Rb2Cu2HgCl6 (space group C2/m) was studied in r2SCAN+rVV10 shifted to the HSE06 gap, where its n∞ equals 2.01, its high-frequency relative permittivity equals 4.05, its n at 589 nm equals 2.31, its optical anisotropy Δn in the long-wavelength limit equals 0.119, its birefringence Δn at 589 nm equals 0.163 and its photon energy at which the direct absorption coefficient reaches 1 μm⁻¹ equals 1.79 eV. Within r2SCAN+rVV10, Tl₃InSb₂Se₆ (space group C2/m) is found to have a principal component of the electric field gradient at the indium site of 1.10 ×10²¹ V/m², a η of the EFG at In of 0.62, a magnitude of CQ(In) of 20.6 MHz, a highest NQR transition frequency for In of 3.33 MHz, a principal component of the electric field gradient at the antimony site of 0.31 ×10²¹ V/m² and a η of the EFG at Sb of 0.54. Within r2SCAN, BaRu2P2 (space group I4/mmm) is found to have a mean atoms-in-molecules (AIM) charge on Ba of 1.34 e, a mean atoms-in-molecules (AIM) charge on Ru of -0.11 e and a mean atoms-in-molecules (AIM) charge on P of -0.56 e. Cs₄Cd₃F₁₀ (space group I4/mmm) was studied in r2SCAN shifted to the HSE06 gap, where its n∞ equals 1.55, its high-frequency relative permittivity equals 2.41, its n at 589 nm equals 1.56, its optical anisotropy Δn in the long-wavelength limit equals 0.002, its birefringence Δn at 589 nm equals 0.002 and its νd equals 74.